Calculated properties

| Formula | Space group | Functional | Mean radius of the first coordination shell around the bismuth site [Å] |
|---|---|---|---|
| Bi2SSe2 | C2/m | r²SCAN+D3(BJ) | 2.854 |
| Bi2SSeTe | P21/m | r²SCAN+D3(BJ) | 2.923 |